r²SCAN+D3(BJ) gives neutral F at an interstitial site in TiPt3Se8 [No. 164] (36 atoms/cell) a largest shift of a host atom of 0.473 Å.
PBEsol predicts that a neutral missing B atom in Ta2FeB2 [No. 127] (30 atoms/cell) has a largest shift of a host atom of 0.079 Å.